DFT results

compound, space group, functional, remark, average electron effective mass [m₀]
tetragonal TlInSeI₆, I4̄, AM05, -, 0.59
orthorhombic InBNAs, Amm2, rev-vdW-DF2, -, 0.19
orthorhombic B₃N₂P, Imm2, DFT-r2SCAN, -, 0.33
tetragonal AgAlGeS₄, I4̄, DFT-r2SCAN, -, 0.31
tetragonal Na₂ZnSiSe₄, I4̄2m, PBEsol+D4, -, 0.37
CdMg3S3Se, Pmm2, DFT-PBEsol, -, 0.22
tetragonal hafnium zirconium lead oxide (HfZr₂PbO₈), I4̄2m, DFT-r2SCAN, -, 0.77
BiYF6, Fm-3m, DFT-r2SCAN, -, 0.98
triclinic MgGa₂TeSe₃, P1, MS1, -, 0.21
triclinic Al₇P₄Sb₂As, P1, r2SCAN+SOC, doubtful, 0.32
Na4Pt2S2TeSe, Cm, DFT-PBEsol, doubtful, 0.35
trigonal francium potassium fluoride (FrK₂F₃), P3̄m1, DFT-HSE06, -, 0.41